First-principles data

When Bi substituting for As at the Ga core of a 30° Shockley partial in GaAs (gallium(III) arsenide) (#216) (Burgers vector 1/6⟨112⟩, line along ⟨110⟩, glide plane (111), core structure: glide set, with its core atoms paired along the line, one defect per 16.0 Å of line) is calculated with DFT-r2SCAN, the distance from Bi to its nearest atom (at the core, charge 0) is 2.63 Å, the Löwdin charge of Bi (at the core, charge 0) is 0.18 e, the distance of its best site from the core's centre (charge 0) is 3.5 Å and the excess Voronoi volume of its best site in the clean core (charge 0) is 4.4 %.